NaAlSe$_{2}$ (space group C2/c), antimony incorporated on the selenium sublattice (SbSe), 1 out of 16 / PBEsol / cell spin magnetic moment: 0.999 μB / largest single-site spin moment (m$_{max}$): 0.255 μB
MgVGaO4 (space group Imma), neutral Mg vacancy, 28-atom cell / HSE06 / cell spin magnetic moment: 6 μB / largest single-site spin moment (m$_{max}$): 1.221 μB
Th3P4-type U$_{3}$Sb$_{4}$, zirconium incorporated on the uranium sublattice (ZrU), 1 out of 12 / PBEsol (remark: doubtful: the moment doesn't fit the electron count, so bands are partly filled on this k-mesh) / cell spin magnetic moment: 21.52 μB / largest single-site spin moment (m$_{max}$): 1.870 μB
RbAgPtF$_{6}$ (space group P312), oxygen incorporated on the fluorine sublattice (OF), x_O = 16.7% / r2SCAN / cell spin magnetic moment: 1 μB / largest single-site spin moment (m$_{max}$): 0.449 μB
Ge (space group P43212), Mn substituting for Ge (site 1 of 2), 1 in 48 / r2SCAN / cell spin magnetic moment: 3 μB / largest single-site spin moment (m$_{max}$): 3.831 μB
TiMnO4 (space group P21/c), neutral Ti-on-Mn antisite, 36-atom cell / r2SCAN+rVV10 / cell spin magnetic moment: 3 μB / largest single-site spin moment (m$_{max}$): 2.562 μB
AlVO$_{4}$ (space group F-43m), lead incorporated on the aluminum sublattice (Pb$_{Al}$), 1 out of 8 / r2SCAN+rVV10 / cell spin magnetic moment: 1 μB / largest single-site spin moment (m$_{max}$): 0.150 μB
HfV$_{2}$MoO$_{6}$ (space group R3), tantalum incorporated on the vanadium sublattice (Ta$_{V}$) (site 1 of 2), 1 out of 8 / r2SCAN-L (remark: doubtful) / cell spin magnetic moment: 8 μB / largest single-site spin moment (m$_{max}$): 2.241 μB
Sc$_{3}$Co$_{2}$Ga (space group P4/mmm), neutral scandium-on-gallium antisite (ScGa), supercell of 24 atoms / HSE06 (remark: doubtful) / cell spin magnetic moment: 5.355 μB
In$_{3}$GaSe$_{4}$ (space group Pmm2), mercury incorporated on the gallium sublattice (HgGa), 1 out of 4 / rev-vdW-DF2 (remark: doubtful: the moment doesn't fit the electron count, so bands are partly filled on this k-mesh) / cell spin magnetic moment: 0.547 μB / largest single-site spin moment (m$_{max}$): 0.031 μB
orthorhombic MgGeN$_{2}$ (space group Pna2$_{1}$), tungsten incorporated on the magnesium sublattice (WMg), 1 out of 8 / PBEsol / cell spin magnetic moment: 1.926 μB
LiSrP (space group P4/nmm), neutral strontium vacancy (VSr), supercell of 24 atoms / MS-PBEl (remark: doubtful: the moment doesn't fit the electron count, so bands are partly filled on this k-mesh) / cell spin magnetic moment: 0.887 μB / largest single-site spin moment (m$_{max}$): 0.150 μB
In$_{5}$Ga$_{3}$P$_{6}$Sb$_{2}$ (space group Fmm2), neutral indium vacancy (VIn) (next to 4 P), supercell of 32 atoms / GAM (remark: doubtful) / cell spin magnetic moment: 0.448 μB / largest single-site spin moment (m$_{max}$): 0.032 μB
Cd$_{4}$Se$_{3}$Te (space group P-4m2), bismuth incorporated on the selenium sublattice (BiSe) (site 2 of 2), 1 out of 12 / PBEsol (remark: doubtful) / cell spin magnetic moment: 0.333 μB / largest single-site spin moment (m$_{max}$): 0.094 μB
Mn$_{2}$CoAl (space group F-43m), palladium incorporated on the aluminum sublattice (PdAl), 1 out of 8 / PBEsol (remark: doubtful: the moment doesn't fit the electron count, so bands are partly filled on this k-mesh) / cell spin magnetic moment: 14.24 μB / largest single-site spin moment (m$_{max}$): 2.496 μB
InGa$_{2}$N$_{2}$As (space group P3m1), neutral arsenic-on-indium antisite (AsIn) (site 1 of 2), supercell of 48 atoms / PBEsol (remark: doubtful) / cell spin magnetic moment: 0.247 μB / largest single-site spin moment (m$_{max}$): 0.011 μB
post-perovskite MgGeO$_{3}$ (space group Cmcm), niobium incorporated on the germanium sublattice (NbGe), 1 out of 6 / r2SCAN+rVV10 / cell spin magnetic moment: 1 μB / largest single-site spin moment (m$_{max}$): 0.494 μB
rhombohedral V$_{2}$O$_{3}$, manganese incorporated on the vanadium sublattice (Mn$_{V}$), 1 out of 16 / HSE06 / cell spin magnetic moment: 34 μB / largest single-site spin moment (m$_{max}$): 4.123 μB
FePS (space group P2$_{1}$/c), manganese incorporated on the iron sublattice (MnFe), 1 out of 12 / r2SCAN+rVV10 / cell spin magnetic moment: 1 μB / largest single-site spin moment (m$_{max}$): 1.440 μB
ZrVSe$_{4}$ (space group P2/m), arsenic incorporated on the selenium sublattice (As$_{Se}$) (next to 1 V and 2 Zr), x_As = 6.25% / HSE06+D3(BJ) / cell spin magnetic moment: 4.192 μB / largest single-site spin moment (m$_{max}$): 1.730 μB
ZnMnSiO5 (space group P-1), Fe substituting for Mn (site 1 of 2), 1 in 4 / vdW-DF2 (remark: not the ground state) / cell spin magnetic moment: 13 μB / largest single-site spin moment (m$_{max}$): 3.055 μB
ZnO (space group F-43m), Pd substituting for Zn, 1 in 16 / HSE06 / cell spin magnetic moment: 2 μB / largest single-site spin moment (m$_{max}$): 1.305 μB
Rb$_{3}$PtH$_{5}$ (space group P4/mbm), gallium incorporated on the platinum sublattice (GaPt), 1 out of 4 / r2SCAN / cell spin magnetic moment: 1 μB / largest single-site spin moment (m$_{max}$): 0.036 μB
Al8PAs5Sb2 (space group Pm), neutral Al vacancy (site 7 of 8), 64-atom cell / optB88-vdW (remark: doubtful: the moment doesn't fit the electron count, so bands are partly filled on this k-mesh) / cell spin magnetic moment: 0.752 μB / largest single-site spin moment (m$_{max}$): 0.136 μB
Pb$_{4}$S$_{3}$Te (space group Amm2), neutral lead-on-tellurium antisite (PbTe), supercell of 32 atoms / MS2 (remark: doubtful: the moment doesn't fit the electron count, so bands are partly filled on this k-mesh) / cell spin magnetic moment: 0.817 μB / largest single-site spin moment (m$_{max}$): 0.247 μB
Ba$_{3}$SiO$_{5}$ (space group I4/mcm), zinc incorporated on the silicon sublattice (ZnSi), 1 out of 4 / r2SCAN+rVV10 / cell spin magnetic moment: 2 μB / largest single-site spin moment (m$_{max}$): 0.242 μB
4Hb-TaSe$_{2}$ (space group P6$_{3}$/mmc), titanium incorporated on the tantalum sublattice (TiTa) (site 2 of 2), 1 out of 12 / r2SCAN+D3(BJ) (remark: doubtful) / cell spin magnetic moment: 4.575 μB
Ni$_{2}$ZrSnO$_{6}$ (space group R3), neutral zirconium-on-nickel antisite (ZrNi) (site 1 of 2), supercell of 40 atoms / GAM (remark: not the ground state) / cell spin magnetic moment: 12 μB / largest single-site spin moment (m$_{max}$): 1.426 μB
wolframite-type MgMoO$_{4}$ (space group P2/c), palladium incorporated on the molybdenum sublattice (PdMo), 1 out of 4 / PBEsol / cell spin magnetic moment: 2 μB / largest single-site spin moment (m$_{max}$): 0.492 μB
HgCrF$_{6}$ (space group R-3), neutral chromium vacancy (VCr), supercell of 32 atoms / r2SCAN / cell spin magnetic moment: 2 μB / largest single-site spin moment (m$_{max}$): 0.958 μB
Hf$_{2}$PtS$_{6}$ (space group P-3m1), iodine incorporated on the sulfur sublattice (IS) (site 3 of 3), 1 out of 24 / DD-r2SCANH (remark: doubtful) / cell spin magnetic moment: 0.500 μB / largest single-site spin moment (m$_{max}$): 0.050 μB
ZrP$_{2}$O$_{6}$F$_{2}$ (space group P-3), neutral interstitial fluorine (F$_{i}$), supercell of 33 atoms / r2SCAN (remark: doubtful) / cell spin magnetic moment: 0.953 μB